Calculated properties

formula  symmetry  case  functional  remark  result
hexagonal indium nitride  -  P_i  r²SCAN with HSE06 band edges  a lower state may be missing; the guest may have taken a host atom's site; this method missed its lab check  most positive stable charge state 5 e
amorphous 2:1:1 indium-gallium-zinc oxide  -  O atom (bonded to 3 In and 1 Zn; to 2 In and 1 Zn without the defect; 3.45 Å from the defect) at interstitial H (charge -1; as a hydroxyl; nearest metals In at 2.6 Å, Zn at 2.6 Å, In at 2.6 Å, In at 2.6 Å and Zn at 2.7 Å)  r2SCAN  such values missed their lab check; a learned potential made the glass; it may ionize in a larger cell; metals trap two of the electrons, and in HSE06 such forms are almost never as stable as charge +1  ¹⁷O NMR quadrupolar coupling parameter C_Q 1.53 MHz; electric field gradient asymmetry parameter 0.52
rutile TiO2  P42/mnm  F on O's site next to F on O's site, charge +2, atom: Ti with 5 O at 1.84 to 1.94 Å and 1 F at 2.11 Å, 2.1 Å from the defect  HSE06 ΔSCF on r²SCAN geometries  such values missed their lab check, which had only other elements  Ti 2p core-level binding energy shift from the defect-free crystal -0.03 eV
amorphous organosilicate dielectric (SiCOH) averaging 0.67 methyl groups per silicon atom (simulated as Si27C18O45H54)  -  reaction Si-CH3 + HCl → Si-Cl + CH4 of one molecule with one Si-CH3 bond, mean from a sample of 3 typical bonds  rev-vdW-DF2 on r²SCAN+rVV10 geometries  the same calculation in r2SCAN+rVV10 missed its lab check on reaction energies; the glass is a bond-switching model  reaction energy (relative to the gas-phase molecule and pristine glass, by-product in the gas phase, negative if exothermic) -1.00 eV